DFT results

[r²SCAN+rVV10] a free-standing (112) film of 8 cation layers cut from tetragonal (P42/nmc) HfO2, indexed on a 3.6 × 3.6 × 5.2 Å cell, with 1 × (O replaced by 2 Cl) on each face per 36 Å² cell (remark: the same calculation in HSE06 missed its lab check; it may have no barrier to the lower form; only metastable; the k-mesh can miss a band edge): ionisation energy (from the bulk band edge, mean of both faces) = 9.55 eV
[one-shot HSE06 on r²SCAN+rVV10 orbitals and geometries] free-standing (010) slab of monoclinic (P21/c) ZrO2 with 2 cation layers, zero adsorbate coverage (remark: not checked against measurements; it may have no barrier to the lower form; only metastable; the k-mesh can miss a band edge): ionisation energy (face with the higher vacuum level) = 8.16 eV, ionisation energy (face with the lower vacuum level) = 8.12 eV, electron affinity (face with the higher vacuum level) = 3.39 eV, electron affinity (face with the lower vacuum level) = 3.35 eV, calculated band gap (counting any surface states) = 4.77 eV
[one-shot HSE06 on r²SCAN+rVV10 orbitals and geometries] a free-standing (110) film of 2 cation layers cut from rutile (P42/mnm) TiO2, bare (remark: not checked against measurements; the k-mesh can miss a band edge): ionisation energy (mean of both faces) = 8.52 eV
[one-shot HSE06 on r²SCAN+rVV10 orbitals and geometries] free-standing (001) slab of polar orthorhombic (Pca21) Hf0.5Zr0.5O2 with 6 cation layers, polar c axis, layer-by-layer Hf/Zr ordering, NH2⁻ and H⁺ adsorbed on the positive and negative faces respectively, each at 1 per 26 Å² (remark: this method missed its lab check; sensitive to the arrangement of H; the k-mesh can miss a band edge): ionisation energy (from the bulk band edge, polarization's positive face) = 6.28 eV, ionisation energy (from the bulk band edge, polarization's negative face) = 7.51 eV
[one-shot HSE06 on r²SCAN+rVV10 orbitals and geometries] free-standing wurtzite (P6_3mc) AlN(0001) slab with 7 cation layers, 2×2 cell, adsorbates: OH⁻ (positive face) and H⁺ (negative face), coverage 3 per 33 Å² on each face (remark: this method missed its lab check; sensitive to the arrangement of H; the k-mesh can miss a band edge): ionisation energy (from the bulk band edge, polarization's positive face) = 6.57 eV, ionisation energy (from the bulk band edge, polarization's negative face) = 4.69 eV